Al-Hf-La-O glass (cation ratio Al:Hf:La = 67:17:16) by r²SCAN (remark: a learned potential made the glass) => εs 13.7
HZO glass (Zr:Hf = 85:15) by r²SCAN (remark: a learned potential made the glass) => εs 22.0
amorphous Si15Te85 oxide by r²SCAN (remark: a learned potential made the glass) => εs 20.2
amorphous Si95K5 oxide by r²SCAN (remark: a learned potential made the glass) => εs 4.09
Ta-Ti-O glass (cation ratio Ta:Ti = 55:45) by r²SCAN (remark: a learned potential made the glass) => εs 23.6
Sn-Mg-Zn-Hf-O glass (cation ratio Sn:Mg:Zn:Hf = 61:18:14:7) by r²SCAN (remark: a learned potential made the glass) => εs 15.3
germanium-arsenic-tellurium-selenium glass (32 at.% Ge, 27 at.% As, 27 at.% Te and 14 at.% Se) by r²SCAN (remark: a learned potential made the glass) => εs 17.4
Si23.4B10.9La6O34.6N25.1 glass by r²SCAN (remark: a learned potential made the glass) => εs 9.09
amorphous Zr94Hf6 oxide by r²SCAN (remark: a learned potential made the glass) => εs 23.9
Si23B16.7O38.6N21.7 glass by r²SCAN (remark: a learned potential made the glass) => εs 4.73
amorphous Si80Ti20 oxide by r²SCAN (remark: a learned potential made the glass) => εs 5.18
Sn-Zn-Si-Ga-O glass (cation ratio Sn:Zn:Si:Ga = 31:30:24:15) by r²SCAN (remark: a learned potential made the glass) => εs 10.6